Crystal & Case & Functional & Remark & BE(W 4f7/2) relative to the Fermi edge with single-line experimental calibration [eV] & W 4f7/2 chemical shift referenced to the substrate's own W 4f7/2 line [eV] \\
\hline
adsorbate-free W(110) & surface W atom (bonded to 10 W, and to 2 C and W of the adsorbate; level with the adsorbate-free surface's top heavy atom) beside the adsorbed product of the step W(CO)5* → W(CO)4* + CO* (earlier: W(CO)6 dissociates at its bond to CO), coverage 0.88 × 10¹⁴ cm⁻² & PBEsol ΔSCF on r²SCAN+rVV10 geometries & its lab check passed, but had no case like this; the product may have lower forms & 31.23 & -0.16 \\